Formula, Theory, Log10 of the forward rate constant in s⁻¹ (200 °C), Log10 of the forward rate constant in s⁻¹ (300 °C), Log10 of the forward rate constant in s⁻¹ (400 °C), "Log10 of the backward rate constant in s⁻¹ (300 °C, per site at unit coverages)"
the reaction RhCp(CO)* → Rh(CO)* + (Cp)* on Al/Rh-terminated RhAl(110), harmonic transition-state theory on RPBE//rev-vdW-DF2, 2.2, 4.1, 5.5, 10.2